Calculated properties

CuLaCaTe2Se (#63); r2SCAN+rVV10; electron effective mass m*: 0.69 m₀